compound & space group & system & theory & remark & substitutional energy [eV] \\
\hline
δ-FeAl3Si2 & Pbcn & substitutional germanium on the aluminum site (10-fold site), 1/12 substitution & SevenNet-l3i5 (machine-learned potential) & - & 0.69 \\
Al1 Zn3 & P4/mmm & substitutional copper on the zinc site (next to 4 Al and 8 Zn), 1/24 substitution & hybrid DFT (HSE06) & doubtful & -0.26 \\
Al2 Ir2 Mn1 Ni1 Ti2 & P-4m2 & substitutional ruthenium on the iridium site (site 1 of 2), 1/8 substitution & r²SCAN+SOC & - & 0.73 \\
C1 V2 & P-3m1 & substitutional chlorine on the carbon site, 1/9 substitution & PET-MAD-S 1.6 (machine-learned potential) & - & 2.49 \\